Computed values

When a free pair of neutral indium and lanthanum atoms (state: lowest found, energy reference: free atoms) is calculated with scalar-relativistic CCSD(T) (remark: not checked against measurements), the interaction potential at an internuclear distance of 0.45 Å is 4969.4 eV, the interaction potential at an internuclear distance of 0.5 Å is 3654.7 eV, the interaction potential at an internuclear distance of 0.6 Å is 2022.1 eV, the interaction potential at an internuclear distance of 0.7 Å is 1196.5 eV, the interaction potential at an internuclear distance of 0.8 Å is 752.7 eV and the interaction potential at an internuclear distance of 0.9 Å is 474.8 eV.